Within HSE06+SOC, Hg3BeTe4 (mercury beryllium telluride) [I-42m, No. 121] is found to have an intrinsic Seebeck coefficient at 300 K of -752 μV/K, an intrinsic Seebeck coefficient at 600 K of -376 μV/K and an intrinsic Seebeck coefficient at 900 K of -246 μV/K.
Within r2SCAN, intermetallic CaMgAg [Pnma, No. 62] is found to have an upper limit of the phonon spectrum of 224 cm^-1, an average phonon frequency ⟨ω⟩ of 136 cm^-1, a Debye temp. (from avg. phonon frequency) of 261 K, a largest phonon DOS gap of 17 cm^-1, a zero-point energy of 25.3 meV per atom and a c_v at 298 K of 0.417 J/g·K.
Mobile holes (h⁺) in calcite-type InBO3 was studied in HSE06+SOC, where its peak thermoelectric power factor per relaxation time at 300 K equals 37 ×10¹⁰ W/(m K² s), its peak thermoelectric power factor per relaxation time at 600 K equals 66 ×10¹⁰ W/(m K² s) and its peak thermoelectric power factor per relaxation time at 900 K equals 79 ×10¹⁰ W/(m K² s).
Mobile holes (h⁺) in HgGeSe [P3m1, No. 156] was studied in r²SCAN+SOC (remark: The undoped crystal's own electrons and holes change the coefficient by 10 μV/K or more up to 10¹⁹ per cm³ at 300 K, up to 10²⁰ at 600 K and up to 10²⁰ at 900 K, and the second set's often at heavier doping and lower temperature too. Those values, of which some even have their sign reversed, hang on the gap, and on giving electrons and holes the same relaxation time. r2SCAN usually makes a gap too narrow. HSE06 gives these bands a gap of 0.20 eV), where its S at carrier concentration 1e+18 cm⁻³ and T = 600 K equals -35 μV/K, its S at carrier concentration 1e+19 cm⁻³ and T = 600 K equals 27 μV/K, its S at carrier concentration 1e+20 cm⁻³ and T = 600 K equals 142 μV/K and its S at carrier concentration 1e+21 cm⁻³ and T = 600 K equals 40 μV/K.
Within r2SCAN, GaZn2SbO6 [R3, No. 146] is found to have an upper limit of the phonon spectrum of 729 cm^-1, a highest LO phonon frequency at Γ of 725 cm^-1, an average phonon frequency ⟨ω⟩ of 359 cm^-1, a Debye temp. (from avg. phonon frequency) of 688 K, a largest phonon DOS gap of 26 cm^-1 and a zero-point energy of 66.7 meV per atom.
Ta4GaC3 (tantalum gallium carbide) [P6_3/mmc, No. 194] was studied in r2SCAN, where its temperature coefficient of resistance (TCR) at 300 K equals 0.41 % per K, its electrical resistivity at 77 K equals 4.6 μΩ cm, its lowest 8 nm nanowire resistivity among the three axes at 300 K equals 47 μΩ cm, its current-weighted electron mean free path at 300 K equals 5.5 nm, its τ_Drude (300 K) equals 9.2 fs and its electronic thermal conductivity from the Wiedemann–Franz law at 300 K equals 22 W/mK.
ordered Mg0.8Cd0.2S [P3m1, No. 156] (calculated at 300 K) was studied in r2SCAN, where its cutoff frequency for 50% of the phonon heat transport in 100 nm grains equals 110 cm^-1 and its cutoff frequency for 90% of the phonon heat transport in 100 nm grains equals 199 cm^-1.
Within r²SCAN+rVV10, Sr2ZnP2 (strontium zinc phosphide) [Ibam, No. 72] (calculated at 300 K) is found to have a wavenumber below which vibrational modes carry 50% of the heat current of 45 cm^-1 and a wavenumber below which vibrational modes carry 90% of the heat current of 121 cm^-1.
Within r2SCAN, K3Na4Si3BF22 [Imm2, No. 44] (remark: has imaginary modes) is found to have an ion-clamped dielectric constant of 1.82, a refractive index (RI) of 1.35, a Δn of 0.003, a R (below E_g) of 0.022, an electronic dipole polarizability of 21.9 Å³ per formula unit and a highest polar LO phonon frequency of 1124 cm^-1.
Within PBEsol+SOC, ThRhSi3 (thorium rhodium silicide) [I4mm, No. 107] is found to have a transition temperature T_c calculated with μ* set to 0.10 of 0.49 K and a transition temperature T_c calculated with μ* set to 0.16 of 0.00 K.
Ni2CoO2(BO3) [Pbam] was studied in HSE06, where its ion-clamped dielectric constant equals 4.75, its refractive index (RI) equals 2.18, its Δn equals 0.141, its R (below E_g) equals 0.138 and its electronic dipole polarizability equals 10.7 Å³ per formula unit.
N-type conduction in TiGe2O6 [C2/c, No. 15] was studied in r²SCAN+SOC, where its peak thermoelectric power factor per relaxation time at 300 K equals 7.7 ×10¹⁰ W/(m K² s), its peak thermoelectric power factor per relaxation time at 600 K equals 13 ×10¹⁰ W/(m K² s) and its peak thermoelectric power factor per relaxation time at 900 K equals 14 ×10¹⁰ W/(m K² s).
In2GeS [I-42d] was studied in HSE06+SOC, where its thermopower of the undoped material at 600 K assuming DOS-proportional scattering equals -485 μV/K and its thermopower of the undoped material at 900 K assuming DOS-proportional scattering equals -288 μV/K.
CaPO3 [P2_1/c, No. 14] (calculated at 600 K) was studied in r2SCAN, where its lattice contribution to the thermal conductivity along a within one grain of size 100 nm equals 2.4 W/mK, its b-axis lattice thermal conductivity of a single 100 nm grain equals 1.2 W/mK and its single-grain lattice thermal conductivity κ_l (c axis, 100 nm grain) equals 1.9 W/mK.
ordered Mg0.5Cd0.5Te0.75Se0.25 [C2, No. 5] was studied in r²SCAN+rVV10 and r²SCAN, where its elastic constant C46 equals 0.0 GPa.
Within r2SCAN, andalusite (Al2SiO5) is found to have a highest polar LO phonon frequency of 1088 cm^-1.